Simulation summary

PBEsol run on cubic aluminum (Al) (space group #225), randomly distributed substitutional Pt on Al sites, 2.9 defects per 100 lattice sites finished: typical nearest-neighbor distance d(Pt–Pt) = 4.34 Å, typical dNN(Pt→Al) = 2.72 Å, typical nearest-neighbor distance d(Al–Al) = 2.81 Å